r2SCAN meta-GGA run on monoclinic HfVS4 (space group P21/c, no. 14) finished: density of states N(E) averaged over approximately EF ± 0.4 eV = 0.369 states/eV per atom, spin polarization around the Fermi energy = 91.71 %, maximum local spin moment = 1.222 Bohr magnetons